Simulation summary

Calculations on the Sn-on-Ni substitutional defect at a CsCl-type NiAl Σ5 (310)[001] symmetric tilt CSL boundary (3.86 solute atoms per nm²) with r²SCAN (remark: the solute changed the boundary's structure) yield a shortest tin-nickel distance of 2.48 Å, a min. Sn-Sn interatomic distance, d_min of 2.86 Å, a shortest tin-aluminum distance of 2.92 Å, a Bader charge on the tin solute of -0.14 e and a grain boundary expansion relative to the clean boundary, measured along the boundary normal of 0.57 Å.